Computed values

compound  space group  functional  electron effective mass me* along the c direction [m0]  conduction-band effective mass along a [m0]  effective mass of electrons along the crystallographic b axis [m0]
Ba5Ta2O10  Cmc21  r2SCAN  0.84  0.87  1.1